First-principles data

CeCuGeH in P-3m1 was studied in r2SCAN, where its electrons per atom (filled shells, Ge 4s) equals 1.4, its band centre from the Fermi level (filled shells, Ge 4s) equals -8.34 eV, its electrons per atom (filled shells, Ge 4p) equals 3.1, its band centre from the Fermi level (filled shells, Ge 4p) equals -2.07 eV, its electrons per atom (filled shells, H 1s) equals 1.1 and its band centre from the Fermi level (filled shells, H 1s) equals -4.86 eV.